Simulation summary

With GGA-PBE, we obtain for CsIO3 (space group R3m) a formation energy from the elements of -0.93 eV per atom. In the lab, CsIO3 (phase not stated) shows a formation enthalpy of -525.9 kJ/mol (298 K).
Calculations on Th3Ni2S2 (space group R-3m) (no spin) with r²SCAN yield a computed E_gap of 0.00 eV.
With r²SCAN, we obtain for rhombohedral Ge2 O4 Sr3 Te3 (space group R3m, rhombohedral) a high-frequency dielectric constant ε∞ (r2SCAN) of 5.01.
Calculations on tetragonal As4 Li2 Mn3 Zn2 (space group I-42m, tetragonal) with r2SCAN+rVV10 yield a computed E_gap of 0.90 eV.
With PBE+U, we obtain for monoclinic Cu2 Mn3 O8 (space group C2/m, monoclinic) a maximum magnetic moment on an individual atom of 2.84 μB, a μ_0M_s of 0.59 T, a modulus of the electron spin polarization P(EF) of 99 % and an energy gain of the FM state over the most stable alternative spin configuration of 7 meV per magnetic atom.
With GGA-PBE, we obtain for monoclinic Cs2 O5 Pd1 Te1 (space group Pm, monoclinic) a calculated density of 4.31 g/cm3, a formation energy ΔEcp relative to the most competing phases of -9 meV/atom and a cohesive energy of 3.77 eV per atom.
Calculations on Pb4MgTiNb2O12 (space group Pmm2) with HSE yield a computed E_gap of 3.65 eV.
Calculations on orthorhombic B8 Nb3 (space group Fmmm, orthorhombic) with GGA-PBE yield a net magnetic moment μ of 0.00 μB per atom.